PtNiAl2 [#119] by DFT (PBEsol) -> phonon-limited resistivity at 300 K 10.6 μΩ cm
Al2Ga2SbAs3 [#25], under biaxial strain of +1.5% in the (001) plane, other dimensions fixed by MACE-MPA-0+D3(BJ) (machine-learned potential) -> energy relative to the unstrained cell 4.959 meV/atom, mean in-plane stress, positive in tension 2.098 GPa